Within DFT-HSE06, V_N + O near the Si3N4/Si(001) interface (within non-crystalline Si3N4, 2.1 Å from interface no. 1) (remark: one site in one model; a lower state of another sort isn't counted; includes a wider rearrangement of the stack; the defect moves or rebonds away from this site; not checked against measurements) is found to have a passivation energy relative to O2 molecules (negative if exothermic) with the Fermi level at Si midgap of -5.92 eV and an energy of passivation by H2O with release of H2 (exothermic if negative), Fermi level at mid-gap of silicon of -3.31 eV.